Calculated properties

1. TaNbAsP in Cm: r2SCAN+rVV10 (remark: doubtful: it includes the strain energy of another functional's geometry) formation enthalpy -0.9 eV atom⁻¹
2. Sc6IrCo5 in C2/m, Pt substituting for Co (site 1 of 3), 1 in 15: BEEF-vdW electronic DOS in a window of about ±0.4 eV centered on the Fermi energy 0.459 states/eV per atom, electron spin polarization in an energy window around EF 21.02 %, highest spin moment of any atom 0.533 μB
3. CaPt3Ga2 in P6/mmm: MS-PBEl volume per atom 18 A^3/atom
4. TaNb2Ru5 in Pbam: HSE06 (remark: doubtful: it includes the strain energy of another functional's geometry) formation enthalpy -0.5 eV atom⁻¹
5. chalcopyrite-type zinc silicon diphosphide, Si-site Ir, 1 in 10: HISS (remark: doubtful) computed widest band gap in the vicinity of the Fermi level 0.735 eV [measured: undoped ZnSiP2 (I-42d): band gap 2.08 eV (300 K, pseudodirect, reflectance spectra)]
6. C (carbon) in R-3m, substitutional Si impurity (site 1 of 2), 1 in 64: rMS-RPBEl (remark: doubtful) computed E_LUMO − E_HOMO 0.052 eV
7. Mg3Y3Rh2Zn in P-62m, (10-10) slab, 6.4 Å film: r2SCAN+D3(BJ) (remark: doubtful) electronic DOS in a window of about ±0.2 eV centered on the Fermi energy 0.707 states/eV per atom
8. Rb2ZrF6 (rubidium hexafluorozirconate) in P-3m1, F-site S, 1 in 18: r2SCAN substitution energy 5.7 eV
9. SrYAuSe3 in P21/m, (010) slab, 8.2 Å film: r2SCAN electron affinity (EA) 3.6 eV
10. Ni5Ge in Cmmm, (100) slab, 10.6 Å film: MACE-MPA-0 (machine-learned potential) surface energy 2.3 J/m^2
11. MoRhPt in I4mm, neutral Rh on the Pt site, 27-atom cell: OFR2 electronic DOS in a window of about ±0.4 eV centered on the Fermi energy 0.782 states/eV per atom
12. Nb5Si4 in P63/mcm, neutral Nb vacancy (7-fold site), 36-atom cell: r2SCAN average outward displacement of the defect's nearest neighbors -0.119 Å, largest displacement of a host atom 0.264 Å
13. YScO3 in Pnma, Au substituting for Sc, 1 in 8: LDA net spin magnetic moment per cell 1.953 μB, highest spin moment of any atom 0.807 μB
14. Y4FeGa12 in Im-3m, neutral Y interstitial, 34-atom cell, from the pure elements: GAM (remark: doubtful: it includes the strain energy of another functional's geometry) formation energy E_f 4.7 eV
15. Ba4PdCuZn2 in P-6m2, Pd-site In, 1 in 4: HSE06 electronic DOS in a window of about ±0.4 eV centered on the Fermi energy 0.708 states/eV per atom
16. Ag7In6 in R-3m: MACE-MPA-0 (machine-learned potential) elastic stiffness constant C11 69.28 GPa, elastic stiffness constant C12 43.62 GPa, elastic stiffness constant C13 39.57 GPa, elastic stiffness constant C33 80.41 GPa, elastic stiffness constant C44 -1.24 GPa